Task: estimate the HSE06 hybrid DFT result for Co4HfZrSi4 (Cmmm).
Answer: energy of formation -0.65 eV/atom

Q: What does HSE06 hybrid DFT give for half-Heusler ScPtSn (remark: doubtful: it includes the strain energy of another functional's geometry)?
A: The energy of formation is -1.17 eV/atom.